Calculated properties

According to optB88-vdW, hafnium(IV) telluride (P-3m1) (uniaxial strain ε = -3% along [1-100]) (remark: without LO-TO splitting) has a highest-frequency Γ mode without LO–TO splitting of 176 cm⁻¹.
At the PET-OMat-S (machine-learned potential) level, TaNbP2 (Cm) (remark: without LO-TO splitting) shows a highest-frequency Γ mode without LO–TO splitting of 407 cm⁻¹.
According to DFT (PBEsol), AlCo<sub>2</sub>Ti (P4/mmm) (uniaxial strain ε = -2.4% along [001]) (remark: without LO-TO splitting) has a highest-frequency Γ mode without LO–TO splitting of 429 cm⁻¹.
At the MACE-MPA-0 (machine-learned potential) level, AlInSe<sub>3</sub> (R-3c) (remark: without LO-TO splitting) shows a highest-frequency Γ mode without LO–TO splitting of 259 cm⁻¹.